Simulation summary

[r2SCAN] BaTeS3 (space group No. 62): magnetization M = 0.00 μB/atom
[r2SCAN] BaHgCdBi2 (space group No. 62): magnetization M = 0.00 μB/atom